Calculated properties

According to r2SCAN+U, monoclinic MgVF$_5$ (No. 14) has a hole mass parallel to the c-axis of 30 mₑ.